Compound  Symmetry  Case  experimental value  Method  Remark  Result
Ni₂GeSi  P2₁/m  (010)-oriented surface, slab thickness = 5.1 Å  -  LDA  doubtful: it includes the strain energy of another functional's geometry  surface energy 2.00 J/m²
AuAlTe2  P3m1  -  -  PBEsol  -  density of states within about 0.2 eV of the Fermi level 0.273 states/eV per atom; mean Fermi velocity 3.216 10⁵ m/s
In₂AlGaO₆  R3  neutral vacant Al site (Va_Al), 40-atom cell, chemical potentials of the pure elements  -  PBEsol  -  formation energy 12.22 eV
CoCuSi₄  R-3m  Ni substituting for Co (Ni_Co), 1 out of 4  -  PBEsol  -  density of states within about 0.4 eV of the Fermi level 0.295 states/eV per atom
ZrMoSeTe₃  Pm  -  -  r²SCAN+rVV10  -  density of states within about 0.4 eV of the Fermi level 0.337 states/eV per atom
HgZn₇S₆Te₂  P3m1  neutral Te on the S site (Te_S) (site 2 of 6), 48-atom cell, chemical potentials of the pure elements  -  PBEsol  -  formation energy 0.61 eV
c-BAs  -  (110)-oriented surface, slab thickness = 15.3 Å  -  PBE  -  electron affinity 4.78 eV
hexagonal Y2O2S  P-3m1  (11-20) surface, 7.5 Å film  -  vdW-DF-cx  doubtful: it includes the strain energy of another functional's geometry  surface energy 1.50 J/m²
TiCrV₂O₈  C2/m  -  -  r2SCAN  -  largest spin moment on one atom 2.870 μB
Au₆Ag  C2/m  -  -  EAM (force field)  -  lowest optical phonon at the zone centre (negative if imaginary) 57.90 cm⁻¹
InBNP  P3m1  (11-20)-oriented surface, slab thickness = 8.4 Å  -  HSE03  -  calculated band gap 0.92 eV
TaSi2  P3212  neutral Ta vacancy, 27-atom cell, Si-rich  -  PET-OMat-S (machine-learned potential)  -  formation energy 2.28 eV
YSc₂In₂N₅  C2/m  -  -  MACE-MPA-0 (machine-learned potential)  -  bulk modulus 161 GPa
Al₂AsSb  P1  neutral vacant Sb site (Va_Sb) (site 3 of 3), 24-atom cell, chemical potentials of the pure elements  -  SCAN  doubtful: it includes the strain energy of another functional's geometry  formation energy 3.57 eV
NaLiAl₂O₄  C2/m  (010)-oriented surface, slab thickness = 7.1 Å  -  HSE06@PBE  -  calculated band gap 4.77 eV
WMoN2  P3m1  neutral Mo-on-W antisite, 36-atom cell, from the pure elements  -  LDA  -  formation energy -0.13 eV
PtPdRu₂Ni₂Si₃  Amm2  -  -  MACE-MPA-0 (machine-learned potential)  -  bulk modulus 203 GPa
TiAl  -  (110)-cut slab, ~8 Å thick ({100} of the parent cubic lattice), outermost Al replaced by Hg  -  PBE  -  magnetic moment 0.09 μB per atom
GeSi5N8  I-4  -  -  revPBE  -  calculated widest gap near the Fermi level 3.439 eV; calculated gap between filled and empty levels 3.439 eV
Cu  Fm-3m  (111) surface, 6.2 Å film  work function 4.94 eV (single crystal, (111) face, clean surface)  PBEsol  -  work function 4.86 eV
Pt₂Si₃  P6₃/mmc  neutral interstitial H atom (Hᵢ), 30-site supercell, μ_Pt at the Pt-rich limit  -  PBE  doubtful: it includes the strain energy of another functional's geometry  formation energy 1.12 eV
wurtzite AlP  -  (10-10)-oriented surface, slab thickness = 16.7 Å  -  PET-MAD-S 1.6 (machine-learned potential)  -  surface energy 0.89 J/m²
ZrSnS₄  Imma  (110)-oriented surface, slab thickness = 7.7 Å  -  HSE06@PBE  -  calculated smallest direct gap 1.879 eV
GeSnSi₂O₈  P2/m  -  -  HSE06@PBE  -  calculated band gap 4.44 eV